Calculated properties

Crystal & Symmetry & Functional & Calculated band gap [eV] \\
\hline
Ba$_3$CaS$_4$ & P4/mmm & evGW@r2SCAN & 3.78 \\
Ca$_8$Co & Fm$\bar{3}$m & vdW-DF-C09 & 0.00 \\